Crystal; Space group; System; Theory; Remark; Maximum zone-center phonon frequency (no LO-TO splitting) [cm⁻¹]
ZnIrBa2O6; Fm-3m, cubic; (001) biaxial strain, ε = -1%; PBEsol; "not the ground state; without LO-TO splitting"; 739